Simulation summary

[HSE] HfO2 (Pca21), Y on Hf's site next to a vacancy of O, charge 0, spin 1/2, on the O site with 3 Hf at a mean 2.10 Å, about C1 symmetry, nucleus: O with 3 Hf at 2.02 to 2.21 Å, 4.02 Å from the atom with the most spin (remark: the electron may be partly the host's own): local p-channel spin population (PAW-sphere projection) = 0.009 electrons
[HSE] α-gallium nitride, calcium replacing gallium complexed with scandium replacing gallium, charge +1, spin 1, about Cs symmetry, nucleus: N with 3 Ga at 1.96 to 1.99 Å and 1 Ca at 2.25 Å, with the most spin, mean of 2 alike: local p-channel spin population (PAW-sphere projection) = 0.496 electrons